{"formula": "TiNb2PtCu6", "sg": "P4mm", "xc": "PET-OMat-S (machine-learned potential)", "lowest optical-branch frequency at the BZ center (negative for an imaginary mode) [cm-1]": 50.29}
{"formula": "Au₈Zn₃", "sg": "C2/m", "xc": "PET-OMat-S (machine-learned potential)", "lowest optical-branch frequency at the BZ center (negative for an imaginary mode) [cm-1]": 34.70}
{"formula": "tetragonal PdF₂", "xc": "WC", "lowest optical-branch frequency at the BZ center (negative for an imaginary mode) [cm-1]": 60.92}
{"formula": "Cu₂GeO₃", "sg": "Cc", "xc": "SevenNet-l3i5 (machine-learned potential)", "remark": "doubtful: it relaxed to a cell whose proportions differ from the given one's by over 8%", "lowest optical-branch frequency at the BZ center (negative for an imaginary mode) [cm-1]": 41.66}
{"formula": "Hf₄SnC₃", "sg": "P6₃/mmc", "xc": "PET-OMAD-S (machine-learned potential)", "lowest optical-branch frequency at the BZ center (negative for an imaginary mode) [cm-1]": 32.53}
{"formula": "ZrPd₂NiGe₂", "sg": "P4̄m2", "xc": "SevenNet-l3i5 (machine-learned potential)", "lowest optical-branch frequency at the BZ center (negative for an imaginary mode) [cm-1]": 31.67}
{"formula": "TlRbK2Cl4", "sg": "P2/m", "xc": "PET-MAD-S 1.6 (machine-learned potential)", "lowest optical-branch frequency at the BZ center (negative for an imaginary mode) [cm-1]": 35.11}
{"formula": "Ni₅GeAs", "sg": "P4/mmm", "xc": "DFT-PBEsol", "lowest optical-branch frequency at the BZ center (negative for an imaginary mode) [cm-1]": 143.0}
{"formula": "XeF₄", "sg": "I4/m", "case": "at a pressure of 2 GPa", "xc": "PBEsol+D3(BJ)", "lowest optical-branch frequency at the BZ center (negative for an imaginary mode) [cm-1]": 159.5}
{"formula": "Co₂Ni₂IrAl₅", "sg": "P2/m", "xc": "SevenNet-l3i5 (machine-learned potential)", "lowest optical-branch frequency at the BZ center (negative for an imaginary mode) [cm-1]": 101.2}
{"formula": "ZrTiO4", "sg": "P-421m", "xc": "DFT-PBEsol", "lowest optical-branch frequency at the BZ center (negative for an imaginary mode) [cm-1]": 75.44, "⟨ε∞⟩": 6.378, "mean long-wavelength refractive index": 2.526, "linear birefringence (e-ray index minus o-ray index)": 0.147, "measured": "ZrTiO4 (Pbcn): refractive index 2.2 (film, at 500 nm)"}
{"formula": "Mg₂Ga₂S₂Se₃", "sg": "P3̄m1", "xc": "rev-vdW-DF2", "lowest optical-branch frequency at the BZ center (negative for an imaginary mode) [cm-1]": 30.96}
{"formula": "CdPd2Zn", "sg": "Fm-3m", "xc": "HSEsol", "lowest optical-branch frequency at the BZ center (negative for an imaginary mode) [cm-1]": 127.4}
{"formula": "Zn₃SiS₂F₆", "sg": "P3̄m1", "xc": "SevenNet-l3i5+D3(BJ) (machine-learned potential)", "lowest optical-branch frequency at the BZ center (negative for an imaginary mode) [cm-1]": -99.65}
{"formula": "RhTi₇", "sg": "Fm3̄m", "xc": "PET-OMAD-S (machine-learned potential)", "lowest optical-branch frequency at the BZ center (negative for an imaginary mode) [cm-1]": -79.69}
{"formula": "Nb7Ir", "sg": "R-3m", "xc": "DFT-PBEsol", "lowest optical-branch frequency at the BZ center (negative for an imaginary mode) [cm-1]": 108.5}
{"formula": "LaNi₂Ga", "sg": "P6₃/mmc", "xc": "SevenNet-l3i5 (machine-learned potential)", "lowest optical-branch frequency at the BZ center (negative for an imaginary mode) [cm-1]": 47.92}
{"formula": "YZnGa", "sg": "Imm2", "xc": "PET-OMAD-S (machine-learned potential)", "lowest optical-branch frequency at the BZ center (negative for an imaginary mode) [cm-1]": 74.93}
{"formula": "Zr5Au3", "sg": "P4/mmm", "xc": "DFT-r2SCAN", "lowest optical-branch frequency at the BZ center (negative for an imaginary mode) [cm-1]": 45.00}
{"formula": "Li₇Cu", "sg": "Pmmm", "xc": "DFT-PBEsol", "lowest optical-branch frequency at the BZ center (negative for an imaginary mode) [cm-1]": 50.91}
{"formula": "TaRu4Al3", "sg": "P4/mmm", "xc": "PET-OMAD-S (machine-learned potential)", "lowest optical-branch frequency at the BZ center (negative for an imaginary mode) [cm-1]": 129.6}
{"formula": "TaNi₂Mo₈", "sg": "C2/m", "xc": "SevenNet-l3i5 (machine-learned potential)", "lowest optical-branch frequency at the BZ center (negative for an imaginary mode) [cm-1]": 86.17}
{"formula": "ordered PbS₀.₂₅Se₀.₅Te₀.₂₅", "sg": "P4̄m2", "xc": "MACE-MPA-0+D3(BJ) (machine-learned potential)", "remark": "doubtful: it relaxed to a cell whose proportions differ from the given one's by over 8%", "lowest optical-branch frequency at the BZ center (negative for an imaginary mode) [cm-1]": -29.41}
{"formula": "CaMg₂Au₂", "sg": "I4/mmm", "xc": "MACE-MPA-0 (machine-learned potential)", "lowest optical-branch frequency at the BZ center (negative for an imaginary mode) [cm-1]": 59.72}